We ran r2SCAN+rVV10 on a surface Mo atom (bonded to 10 Mo, and to Ta and Cl of the adsorbate; level with the adsorbate-free surface's top heavy atom; one of 2 alike) beside the adsorbed product of the step TaCl5 → TaCl4* + Cl* on adsorbate-free Mo (110) facet (0.89 nm⁻² coverage) (remark: the product may have lower forms) and found that its d_min(Mo–Mo) is 2.65 angstrom, its longest Mo–Mo bond length is 3.17 angstrom, its Mo–Ta bond length to the adsorbate is 2.56 angstrom and its Mo–Cl bond length to the adsorbate is 2.59 angstrom.